Relaxed structures from a DFT study of interstitial H at the threading screw (c-type) dislocation in ZnO (P63mc)

They can include metastable forms and reference structures, such as a clean host or a free molecule. Learned potentials proposed many of the starting structures, and made any amorphous part.

The defect in the dipole's cell (HO336Zn336, charge +1), relaxed in r2SCAN:
673
Lattice="17.7143 -19.567 2.6031 20.9673 19.567 -2.603 0 0 10.4225" pbc="T T T"
O 27.646 12.127 -1.496
O 18.039 12.111 -1.382
O 21.229 12.129 -1.259
O 24.441 12.136 -1.299
O 16.44 14.886 -1.349
Zn 14.751 10.235 -1.052
O 19.612 14.958 -1.133
O 22.833 14.954 -1.093
Zn 16.391 7.477 -0.855
Zn 27.694 10.249 -0.921
Zn 26.066 7.456 -0.792
Zn 17.999 10.236 -0.785
Zn 16.372 12.986 -0.831
O 21.212 17.761 -0.813
Zn 19.605 7.438 -0.673
Zn 22.842 7.446 -0.652
Zn 21.223 10.245 -0.676
Zn 24.456 10.254 -0.722
Zn 26.086 13.045 -0.707
Zn 24.465 4.646 -0.557
Zn 17.985 4.65 -0.588
Zn 19.604 13.047 -0.63
Zn 22.841 13.046 -0.59
Zn 21.222 4.654 -0.491
Zn 17.965 15.826 -0.501
Zn 21.218 15.832 -0.383
Zn 19.617 1.877 -0.245
Zn 22.848 1.874 -0.234
O 35.639 1.878 -0.239
O 5.129 4.649 -0.109
Zn 1.878 0.896 0.108
Zn 5.114 0.887 0.099
O 8.304 4.771 0.085
Zn 14.592 -0.889 0.174
Zn 8.313 0.844 0.188
Zn 37.319 0.891 0.166
O 32.396 1.922 0.227
O 9.768 2.124 0.171
O 34.104 4.702 0.229
O 29.105 -2.114 0.338
Zn 27.598 -0.876 0.278
Zn 34.09 0.828 0.359
O 9.993 7.456 0.421
Zn 16.344 -3.662 0.511
Zn 6.731 3.661 0.501
Zn 26.039 -3.684 0.573
O 11.648 4.644 0.602
O 11.596 10.259 0.577
O 30.974 -4.651 0.742
O 30.819 4.641 0.701
Zn 11.539 1.54 0.75
O 13.214 7.465 0.788
Zn 13.127 -3.585 0.85
Zn 9.829 3.919 0.925
Zn 8.282 6.575 0.857
O 29.237 7.451 0.903
O 14.808 10.275 0.928
Zn 27.601 -6.581 0.963
Zn 29.149 -3.94 1.042
Zn 30.816 -1.49 1.005
Zn 32.581 3.808 1.005
O 8.276 -4.612 1.084
O 29.154 1.863 1.061
O 13.445 1.991 1.075
O 14.835 4.694 1.133
O 27.578 4.671 1.147
O 16.425 7.469 1.123
O 27.627 10.246 1.058
O 16.401 13.098 1.144
Zn 11.564 -6.493 1.236
O 9.955 -1.713 1.197
Zn 11.54 6.521 1.219
O 26.008 7.458 1.185
O 18.018 10.278 1.192
O 32.708 -1.964 1.273
Zn 30.912 6.521 1.343
O 19.61 7.438 1.305
O 22.819 7.444 1.328
O 21.215 10.27 1.302
O 24.417 10.28 1.257
O 19.61 13.102 1.348
O 26.031 13.092 1.275
Zn 9.949 -9.315 1.376
Zn 30.86 -6.534 1.361
O 5.094 -4.614 1.403
Zn 30.978 1.487 1.403
O 17.993 4.608 1.392
O 24.426 4.616 1.424
Zn 13.136 9.333 1.394
O 22.815 13.092 1.388
Zn 9.97 -3.688 1.502
O 21.211 4.616 1.49
Zn 29.299 9.324 1.531
O 17.983 15.917 1.476
Zn 8.347 -6.507 1.608
O 6.706 -1.812 1.578
O 26.078 1.797 1.63
Zn 29.249 3.794 1.584
Zn 14.731 12.131 1.572
O 21.201 15.897 1.594
O 3.489 -1.81 1.747
O 16.357 1.766 1.655
O 19.596 1.803 1.737
O 22.843 1.805 1.749
Zn 13.149 3.823 1.651
Zn 14.753 6.583 1.654
Zn 27.67 6.559 1.706
Zn 16.364 9.344 1.711
Zn 27.66 12.086 1.744
Zn 32.467 -3.84 1.794
O 35.683 -1.783 1.763
Zn 26.05 9.327 1.797
Zn 17.97 6.515 1.899
Zn 24.444 6.52 1.94
Zn 19.593 9.317 1.892
Zn 22.827 9.323 1.923
Zn 17.973 12.13 1.853
Zn 24.443 12.129 1.934
Zn 16.317 14.93 1.86
Zn 6.755 -3.742 2.002
Zn 16.334 3.718 1.988
Zn 26.066 3.732 2.033
Zn 21.209 6.521 2.001
Zn 21.205 12.122 1.973
O 17.925 -0.996 2.074
O 21.199 -0.981 2.067
O 24.456 -0.987 2.105
O 1.873 0.976 2.091
O 5.134 0.98 2.087
O 37.297 0.984 2.149
Zn 19.569 14.922 2.102
Zn 22.82 14.913 2.138
Zn 3.502 -3.736 2.177
O 14.56 -1.053 2.208
O 8.358 1.011 2.19
Zn 19.581 3.729 2.169
Zn 22.826 3.73 2.181
O 27.671 -1.002 2.271
Zn 8.26 -0.926 2.272
Zn 11.058 -0.64 2.256
Zn 27.705 0.946 2.28
Zn 14.636 0.954 2.276
O 34.014 0.99 2.345
O 19.593 -14.916 2.444
O 19.578 -3.754 2.357
O 22.833 -3.753 2.386
Zn 5.121 -0.96 2.443
Zn 17.964 0.944 2.445
Zn 21.179 17.694 2.408
O 16.322 -3.756 2.489
Zn 1.881 -0.955 2.503
Zn 33.982 -1.016 2.462
Zn 37.31 -0.958 2.526
Zn 21.214 0.948 2.477
Zn 24.468 0.953 2.46
O 6.755 3.752 2.491
O 16.34 -14.912 2.55
O 17.974 -12.129 2.633
O 21.215 -12.121 2.601
O 19.592 -9.325 2.635
O 17.969 -6.528 2.602
O 21.207 -6.529 2.551
O 26.085 -3.751 2.563
O 24.428 -12.082 2.722
O 22.823 -9.309 2.672
O 24.456 -6.534 2.661
O 11.549 1.119 2.696
O 14.744 -12.096 2.819
O 16.362 -9.331 2.75
O 14.725 -6.573 2.807
O 13.076 -3.8 2.838
Zn 16.291 -1.808 2.84
Zn 19.565 -1.83 2.788
Zn 22.814 -1.829 2.814
Zn 3.507 1.824 2.812
O 8.35 6.566 2.834
O 26.074 -9.334 2.867
O 27.678 -6.555 2.94
Zn 6.723 1.822 2.914
O 9.953 3.847 2.877
Zn 17.992 -15.885 3.028
Zn 21.216 -15.892 2.998
O 13.105 -9.319 3.015
O 29.283 -3.835 2.991
Zn 26.024 -1.817 2.962
O 30.898 -1.153 3.014
Zn 35.715 1.803 2.974
O 32.494 3.805 2.98
O 9.99 9.318 3.024
O 11.482 -12.119 3.136
Zn 17.974 -4.62 3.112
Zn 21.197 -4.625 3.058
Zn 5.108 4.631 3.113
Zn 14.782 -15.896 3.216
Zn 19.606 -13.084 3.186
Zn 22.816 -13.087 3.231
Zn 19.597 -7.442 3.223
O 11.489 -6.508 3.217
Zn 24.421 -4.629 3.155
H 30.815 -0.142 3.216
Zn 9.823 1.917 3.219
O 11.602 6.494 3.201
Zn 16.387 -13.077 3.296
Zn 18.001 -10.27 3.3
Zn 21.207 -10.263 3.263
Zn 16.397 -7.451 3.344
Zn 22.806 -7.43 3.257
O 30.921 -6.491 3.343
Zn 14.774 -4.671 3.308
Zn 29.088 -1.917 3.331
O 30.809 1.285 3.298
O 30.854 6.502 3.324
Zn 24.402 -10.235 3.388
O 9.883 -9.313 3.355
Zn 13.192 -1.936 3.4
Zn 8.258 4.68 3.391
Zn 34.194 4.688 3.45
O 13.206 9.294 3.373
Zn 14.783 -10.236 3.488
Zn 26.007 -7.461 3.454
Zn 27.576 -4.673 3.49
O 9.76 -3.839 3.471
Zn 32.656 1.911 3.468
O 29.246 9.306 3.512
O 14.812 12.116 3.549
Zn 13.184 -13.016 3.557
Zn 27.641 -10.244 3.649
Zn 13.167 -7.444 3.64
O 8.246 -6.548 3.588
O 13.146 3.584 3.62
O 29.186 3.769 3.564
O 14.79 6.458 3.628
Zn 9.927 7.445 3.639
O 27.62 6.524 3.684
O 16.408 9.289 3.688
O 27.627 12.106 3.723
Zn 11.555 -10.252 3.793
Zn 29.24 -7.438 3.775
Zn 11.541 -4.619 3.808
O 32.48 -3.625 3.764
O 26.023 9.315 3.775
Zn 11.538 10.256 3.812
O 18.016 12.121 3.829
O 16.413 14.96 3.834
Zn 11.479 4.638 3.856
Zn 30.929 4.63 3.911
O 18.002 6.463 3.877
O 24.425 6.473 3.92
O 19.617 9.293 3.87
O 22.826 9.303 3.902
O 24.434 12.142 3.913
Zn 9.948 -7.451 4.005
Zn 30.786 -4.643 3.999
O 6.671 -3.649 3.991
O 11.341 -1.386 3.963
O 16.376 3.643 3.965
O 26.031 3.645 4.016
O 21.217 6.478 3.978
Zn 13.123 7.438 4.037
O 21.222 12.128 3.953
O 19.596 3.672 4.146
Zn 29.305 7.444 4.127
O 19.604 14.954 4.085
O 22.833 14.956 4.119
O 3.454 -3.673 4.157
O 22.817 3.67 4.159
Zn 14.747 10.243 4.159
Zn 9.55 -2.143 4.343
O 8.17 -0.794 4.253
O 14.624 0.836 4.276
O 27.643 0.806 4.281
Zn 12.789 1.725 4.335
Zn 29.212 1.946 4.267
Zn 14.693 4.608 4.326
Zn 27.683 10.229 4.299
Zn 16.355 13.048 4.35
Zn 8.268 -4.762 4.367
O 5.047 -0.879 4.423
O 17.948 0.887 4.421
O 24.447 0.879 4.441
Zn 27.647 4.701 4.391
Zn 16.35 7.431 4.351
Zn 26.047 7.464 4.423
Zn 17.976 10.238 4.417
O 21.212 17.76 4.39
O 1.83 -0.891 4.482
O 33.927 -0.869 4.451
O 37.255 -0.886 4.504
O 21.207 0.893 4.456
Zn 19.584 7.436 4.533
Zn 21.21 10.242 4.534
Zn 24.444 10.26 4.49
Zn 26.079 13.054 4.505
Zn 5.095 -4.652 4.63
Zn 32.13 -1.827 4.565
Zn 17.942 4.635 4.626
Zn 22.828 7.446 4.56
Zn 19.592 13.039 4.579
Zn 22.833 13.048 4.621
Zn 24.447 4.645 4.656
Zn 21.201 4.651 4.719
Zn 17.959 15.821 4.714
O 16.355 -1.877 4.829
O 19.604 -1.874 4.77
O 22.87 -1.874 4.797
O 3.509 1.871 4.794
Zn 16.252 1.852 4.785
Zn 21.216 15.831 4.822
Zn 6.669 -1.872 4.901
Zn 35.591 -1.87 4.913
O 6.81 1.859 4.898
Zn 26.096 1.855 4.872
O 17.973 -15.817 5.009
O 21.22 -15.821 4.978
O 21.227 -4.647 5.038
Zn 3.458 -1.879 4.984
O 26.16 -1.862 4.95
Zn 19.567 1.871 4.956
Zn 22.831 1.871 4.973
O 35.629 1.861 4.964
O 17.969 -4.647 5.091
O 24.495 -4.647 5.139
O 10.138 1.879 5.15
O 5.152 4.64 5.096
O 14.73 -15.827 5.195
O 19.602 -13.038 5.165
O 22.839 -13.031 5.212
O 21.221 -10.236 5.243
O 19.6 -7.442 5.202
O 22.848 -7.43 5.236
O 16.354 -13.037 5.275
O 17.988 -10.256 5.278
O 16.382 -7.48 5.321
O 14.789 -4.77 5.287
O 29.473 -1.896 5.262
Zn 17.984 -0.891 5.296
Zn 21.227 -0.899 5.295
Zn 24.483 -0.889 5.342
Zn 1.882 0.899 5.321
Zn 5.145 0.891 5.315
Zn 17.981 -17.739 5.446
O 24.455 -10.224 5.365
O 26.092 -7.45 5.431
O 13.324 -2.122 5.374
Zn 27.822 -0.908 5.449
Zn 14.784 -0.846 5.392
Zn 8.487 0.883 5.395
Zn 37.31 0.887 5.381
O 32.499 2.035 5.442
O 8.409 4.649 5.361
O 34.126 4.737 5.429
O 13.128 -12.999 5.532
O 14.735 -10.226 5.466
O 27.749 -4.653 5.461
Zn 34.072 0.818 5.541
O 13.099 -7.454 5.623
Zn 19.603 -3.675 5.591
Zn 22.84 -3.681 5.613
O 10.006 7.444 5.619
Zn 19.61 -14.939 5.677
Zn 16.367 -3.662 5.702
Zn 6.747 3.659 5.732
Zn 16.395 -14.937 5.784
Zn 21.212 -12.116 5.833
O 11.495 -10.256 5.774
O 29.336 -7.455 5.754
Zn 17.998 -6.476 5.829
Zn 21.214 -6.476 5.786
O 11.442 -4.641 5.806
Zn 26.072 -3.667 5.795
O 11.635 4.64 5.828
O 11.599 10.248 5.791
Zn 18.006 -12.131 5.868
Zn 19.607 -9.297 5.868
Zn 22.813 -9.284 5.909
Zn 24.441 -6.476 5.897
O 30.82 4.633 5.915
Zn 24.403 -12.096 5.969
Zn 16.41 -9.324 5.989
O 9.875 -7.46 5.988
O 30.958 -4.635 5.974
Zn 11.55 -1.537 5.954
O 13.202 7.441 6.012
Zn 14.804 -12.097 6.051
Zn 26.038 -9.307 6.099
Zn 14.812 -6.571 6.06
Zn 13.263 -3.916 6.126
Zn 9.96 3.583 6.068
Zn 8.335 6.491 6.052
O 29.237 7.465 6.111
O 14.808 10.251 6.137
Zn 13.166 -9.318 6.245
Zn 27.659 -6.496 6.159
Zn 29.275 -3.581 6.206
O 8.253 -4.692 6.342
O 9.642 -1.991 6.286
Zn 30.904 1.668 6.317
O 29.054 1.956 6.277
Zn 32.619 3.881 6.254
O 14.812 4.61 6.298
O 16.409 7.437 6.327
O 27.645 10.285 6.278
O 16.442 13.024 6.328
Zn 11.564 -12.122 6.369
Zn 11.551 -6.517 6.42
O 13.138 1.712 6.404
O 27.565 4.702 6.372
O 26.008 7.481 6.401
O 18.025 10.24 6.394
Zn 11.524 6.492 6.456
Zn 30.909 6.529 6.541
O 19.614 7.428 6.513
O 22.824 7.443 6.539
O 21.224 10.265 6.513
O 24.425 10.289 6.468
O 26.051 13.106 6.485
Zn 9.951 -9.327 6.585
Zn 30.848 -6.5 6.59
O 5.09 -4.605 6.61
O 32.434 -1.693 6.612
O 17.993 4.612 6.609
O 24.432 4.613 6.637
Zn 13.138 9.312 6.602
O 19.626 13.086 6.558
O 22.832 13.092 6.599
Zn 13.118 3.688 6.715
O 21.217 4.613 6.699
Zn 29.307 9.338 6.743
O 18.024 15.912 6.701
O 16.386 1.808 6.782
Zn 29.23 3.85 6.847
Zn 14.741 6.505 6.827
Zn 14.749 12.109 6.767
O 21.235 15.894 6.801
Zn 8.334 -6.58 6.857
Zn 9.942 -3.822 6.859
Zn 32.436 -3.706 6.886
O 6.731 -1.767 6.873
O 35.698 -1.801 6.909
O 19.605 1.806 6.939
O 26.09 1.767 6.864
Zn 27.667 6.589 6.926
Zn 16.362 9.313 6.911
O 3.49 -1.803 6.966
O 22.851 1.8 6.957
Zn 26.066 9.354 7.009
Zn 17.97 6.518 7.107
Zn 24.451 6.52 7.149
Zn 19.606 9.304 7.103
Zn 22.839 9.322 7.133
Zn 18.007 12.079 7.063
Zn 24.467 12.139 7.144
Zn 16.43 14.806 7.098
Zn 6.753 -3.719 7.202
Zn 16.334 3.738 7.209
Zn 26.069 3.714 7.235
Zn 21.215 6.517 7.21
Zn 21.226 12.115 7.184
O 17.966 -0.986 7.284
O 21.234 -0.983 7.278
O 24.515 -0.997 7.327
O 1.878 0.979 7.303
O 5.157 0.993 7.299
Zn 19.617 14.902 7.31
Zn 22.856 14.913 7.349
O 17.945 -17.695 7.429
Zn 3.502 -3.732 7.394
O 14.74 -1.015 7.393
O 8.522 1.048 7.43
O 37.285 0.982 7.365
Zn 19.585 3.731 7.372
Zn 22.831 3.726 7.391
O 27.887 -1.091 7.5
Zn 8.456 -0.958 7.495
Zn 12.029 0.644 7.462
Zn 14.832 0.923 7.478
Zn 27.721 0.883 7.477
O 34.011 1.024 7.542
O 19.599 -3.751 7.571
O 22.853 -3.759 7.593
Zn 34.155 -0.935 7.637
Zn 17.975 0.955 7.64
Zn 21.257 17.683 7.629
O 19.601 -14.92 7.657
O 16.343 -3.756 7.692
Zn 1.879 -0.952 7.714
Zn 37.319 -0.962 7.728
Zn 5.126 -0.946 7.668
Zn 31.342 -0.621 7.682
Zn 21.218 0.948 7.685
Zn 24.466 0.944 7.678
O 6.765 3.751 7.71
O 16.342 -14.917 7.764
O 17.979 -12.132 7.846
O 21.227 -12.13 7.813
O 19.6 -9.331 7.847
O 17.979 -6.533 7.81
O 21.219 -6.535 7.764
O 26.104 -3.763 7.774
O 24.467 -12.127 7.944
O 22.839 -9.326 7.886
O 24.465 -6.536 7.875
O 11.547 -1.12 7.896
O 14.756 -12.083 8.028
O 16.37 -9.329 7.965
O 14.746 -6.565 8.036
Zn 19.6 -1.827 8.004
Zn 22.855 -1.834 8.019
Zn 3.52 1.828 8.017
O 8.362 6.568 8.027
O 26.081 -9.342 8.075
O 27.7 -6.567 8.135
O 13.141 -3.85 8.078
Zn 16.378 -1.824 8.114
Zn 26.129 -1.822 8.119
Zn 6.795 1.805 8.063
O 10.01 3.795 8.056
Zn 17.995 -15.887 8.24
Zn 21.229 -15.89 8.208
O 13.108 -9.313 8.225
O 29.35 -3.774 8.2
O 30.847 1.159 8.185
Zn 35.714 1.821 8.198
O 32.492 3.798 8.225
O 9.982 9.312 8.236
Zn 17.997 -4.626 8.312
Zn 21.218 -4.629 8.269
Zn 5.118 4.619 8.334
Zn 14.777 -15.904 8.414
Zn 19.613 -13.087 8.399
Zn 22.829 -13.096 8.446
O 11.486 -12.109 8.352
Zn 19.608 -7.446 8.434
O 11.49 -6.493 8.403
Zn 24.441 -4.629 8.376
Zn 13.274 -1.918 8.417
O 11.598 6.504 8.436
Zn 16.389 -13.079 8.506
Zn 18.008 -10.274 8.515
Zn 21.216 -10.269 8.475
Zn 22.82 -7.442 8.467
Zn 8.315 4.669 8.528
O 30.848 6.497 8.523
Zn 24.422 -10.267 8.592
O 9.887 -9.29 8.567
Zn 16.416 -7.456 8.57
O 30.926 -6.506 8.571
Zn 14.839 -4.676 8.593
Zn 27.64 -4.671 8.624
Zn 9.895 1.932 8.617
O 13.205 9.305 8.582
Zn 14.788 -10.226 8.703
Zn 26.025 -7.462 8.65
Zn 32.61 1.902 8.665
O 13.322 3.834 8.685
Zn 34.203 4.687 8.677
O 29.249 9.305 8.721
O 14.824 12.104 8.749
Zn 13.198 -12.992 8.773
Zn 13.168 -7.436 8.841
O 8.3 -6.456 8.832
O 32.636 -3.806 8.849
O 9.948 -3.582 8.828
Zn 29.242 -1.93 8.783
O 29.23 3.669 8.818
O 14.839 6.544 8.807
Zn 27.643 -10.262 8.857
O 27.64 6.495 8.903
Zn 9.921 7.441 8.86
O 16.427 9.319 8.891
Zn 11.556 -10.239 9.008
Zn 29.244 -7.449 8.993
Zn 11.544 4.617 9.026
O 26.037 9.312 8.986
Zn 11.532 10.243 9.02
Zn 11.615 -4.634 9.06
Zn 30.926 4.64 9.136
O 18.02 6.474 9.089
O 24.438 6.473 9.128
O 19.632 9.291 9.082
O 22.835 9.302 9.112
Zn 9.968 -7.432 9.237
Zn 30.867 -4.636 9.172
O 6.714 -3.644 9.18
O 11.741 1.371 9.177
O 16.41 3.645 9.199
O 26.042 3.641 9.216
O 21.231 6.479 9.189
Zn 13.138 7.446 9.228
Zn 29.309 7.447 9.345
O 3.491 -3.674 9.372
O 31.067 -1.289 9.412
O 19.622 3.671 9.352
O 22.833 3.67 9.369
Zn 8.401 -4.604 9.534
Zn 10.321 -1.723 9.549
O 8.475 -0.84 9.494
O 14.909 0.789 9.459
O 27.665 0.775 9.488
Zn 29.336 1.811 9.472
Zn 6.738 -7.425 9.553
O 5.148 -0.89 9.645
O 34.232 -0.804 9.615
O 18.029 0.875 9.62
Zn 13.531 2.138 9.553
Zn 27.678 4.66 9.593
Zn 14.815 4.757 9.581
O 1.895 -0.895 9.693
O 37.358 -0.88 9.706
O 21.235 0.886 9.664
O 24.458 0.877 9.657
Zn 5.149 -4.635 9.842
Zn 32.823 -2.134 9.758
Zn 6.848 -1.854 10.003
O 19.564 -1.876 9.985
O 22.822 -1.886 10
O 3.494 1.873 9.998
O 16.268 -1.865 10.098
O 26.059 -1.903 10.106
O 6.739 1.874 10.052
Zn 16.413 1.868 10.104
Zn 26.114 1.858 10.062
O 17.972 -15.817 10.219
O 21.224 -15.816 10.187
O 21.2 -4.652 10.249
Zn 3.536 -1.876 10.187
Zn 35.767 -1.897 10.213
O 17.935 -4.643 10.295
O 12.938 -1.885 10.347
O 14.727 -15.818 10.396
O 19.593 -13.035 10.377
O 22.832 -13.043 10.424
O 19.577 -7.44 10.413
O 22.824 -7.441 10.445
O 24.455 -4.662 10.356
O 16.349 -13.032 10.486
O 17.968 -10.242 10.492
O 21.207 -10.241 10.453
O 16.338 -7.439 10.545
Zn 17.935 -0.894 10.512
Zn 21.192 -0.903 10.506
Zn 24.424 -0.899 10.54
O 24.436 -10.243 10.568
O 26.048 -7.494 10.629
O 27.636 -4.774 10.604
O 14.677 -4.651 10.563
Zn 17.98 -17.739 10.654
O 13.124 -13.004 10.748
O 14.727 -10.222 10.68
O 13.082 -7.446 10.82
Zn 19.578 -3.679 10.8
Zn 22.812 -3.685 10.827
Zn 19.611 -14.938 10.887
Zn 16.395 -14.932 10.991
Zn 21.21 -12.121 11.044
O 11.492 -10.252 10.986
O 29.319 -7.461 10.976
Zn 17.981 -6.47 11.047
Zn 21.197 -6.481 10.995
O 11.45 -4.643 11.032
Zn 17.999 -12.12 11.077
Zn 19.597 -9.296 11.079
Zn 22.805 -9.294 11.116
Zn 24.419 -6.492 11.102
Zn 24.407 -12.118 11.166
Zn 16.391 -9.294 11.198
O 9.885 -7.445 11.213
Zn 14.801 -12.092 11.265
Zn 26.016 -9.341 11.309
Zn 14.755 -6.49 11.255
Zn 13.161 -9.302 11.457
Zn 11.558 -12.119 11.576
O 17.951 -17.689 12.635
